First-principles data

Calculations on the reaction CHO2* + H2O → HCOOH + OH* at a full inhibitor layer of HCOOH (bound by HCOOH + OH* → CHO2* + H2O; 6.7 per nm²) on amorphous HfO<sub>2</sub> surface bearing 6.7 OH groups per nm² (1.19 nm² supercell, gas pressure 10 Pa) with transition-state theory on r2SCAN+rVV10 (remark: this method missed its lab check on layers' densities and losses; one patch of a glass that a learned potential made; with estimated vibrations) yield an Arrhenius desorption energy E<sub>des</sub> of the gaseous product, T = 250 °C of 0.88 eV, a log10 of the attempt frequency for desorption of the volatile product in s⁻¹ at 250 °C of 18.6 and a log10 k in s⁻¹ for the product desorption step at 250 °C of 10.0.
Calculations on the reaction C8H11O2Si* + H2O → C8H12O3Si + H* at a full inhibitor layer of trimethoxy(phenyl)silane (bound by SiPh(OMe)3 + H* → SiC8H11O2* + CH4O; 2.1 per nm²) on amorphous SiO<sub>2</sub> surface bearing 4.1 OH groups per nm² (1.45 nm² supercell, gas pressure 10 Pa) with transition-state theory on r2SCAN+rVV10 (remark: this method missed its lab check on layers' densities and losses; one patch of a glass that a learned potential made; the slab has a lower form) yield an Arrhenius desorption energy E<sub>des</sub> of the gaseous product, T = 250 °C of 0.88 eV, a log10 of the attempt frequency for desorption of the volatile product in s⁻¹ at 250 °C of 19.0 and a log10 k in s⁻¹ for the product desorption step at 250 °C of 10.5.